Calculated properties

DFT-LDA gives Cs4CuAg3O4 (Fmm2) (remark: doubtful) a hole mass (harmonic mean over directions) of 2.978 m_e.
SevenNet-l3i5 (machine-learned potential) gives CaNiAgGe(100) surface (P4/nmm) (3.9 Å thick) a surface energy of 0.69 J/m2.
HSE gives Rb2In2SeS3 (Pm) a mean electron mass of 0.20 m_e.
r²SCAN predicts that the (010) surface of Ca3Pt2Au (Cmmm) (14.7 Å film) has a density of states within about 0.2 eV of the Fermi level of 0.314 states/eV per atom.